Simulation summary

According to LDA, Pb2ZrRuO6 [#25] has a net moment of 0.07 μB per atom.

According to PBEsol, Mo3Fe3AlGe [#6] (+1.6% (010) biaxial strain) has a net moment of 0.79 μB per atom.

According to LDA, Co2PtAl [#47] has a net moment of 0.55 μB per atom.

At the PBE+U level, SrV2F8 [C2/m] shows a net moment of 0.36 μB per atom.